Compound & Symmetry & Method & Result \\
\hline
HoPd5Al2 & I4/mmm & r2SCAN meta-GGA & volume 16 Å³ per atom \\
In0.1875Al0.125Ga0.6875As0.75P0.25/GaAs interface, strained to GaAs (001) & - & HSE06 + spin-orbit coupling & electron barrier from the first layer into the second -0.0626 eV; hole barrier from the first layer into the second -0.131 eV; calculated first layer's gap 1.50 eV; calculated second layer's gap 1.30 eV \\
Fm-3m Pt(111) on Fm-3m Ir(111) & - & r²SCAN+rVV10 & work of separation 4.73 J/m²; shortest distance across 2.74 Å; contact potential 0.135 eV \\
film of orthorhombic Si2CN4(100) on cubic KI(100) & - & r²SCAN+rVV10 with HSE06 band edges & valence offset (film less substrate) -1.11 eV; conduction offset (film less substrate) -0.0566 eV \\